- O3TaTl (Pbcm): PBEsol softest optical mode frequency at q = 0 (negative if unstable) -104.8 cm^-1
- BiO2Y2 (I4/mmm), +1.5% biaxial strain parallel to (001): PET-OMAD-S (machine-learned potential) softest optical mode frequency at q = 0 (negative if unstable) 57.00 cm^-1
- ordered Rb3OCl0.5I0.5 (P4/mmm): MACE-MPA-0 (machine-learned potential) softest optical mode frequency at q = 0 (negative if unstable) 30.47 cm^-1
- Ca4Bi2O (I4/mmm), -3% uniaxial strain along [001]: PBEsol softest optical mode frequency at q = 0 (negative if unstable) 61.57 cm^-1
- AsGa3PSb (Imm2): PET-MAD-S 1.6+D3(BJ) (machine-learned potential) softest optical mode frequency at q = 0 (negative if unstable) 66.75 cm^-1
- BiGaN2 (P3m1): SevenNet-0 (machine-learned potential) softest optical mode frequency at q = 0 (negative if unstable) 56.66 cm^-1
- cubic NSc, +2% biaxial strain parallel to (001), zero out-of-plane strain: PBEsol softest optical mode frequency at q = 0 (negative if unstable) 245.1 cm^-1
- CdZnW2O8 (P2): PET-OMat-S (machine-learned potential) softest optical mode frequency at q = 0 (negative if unstable) 81.35 cm^-1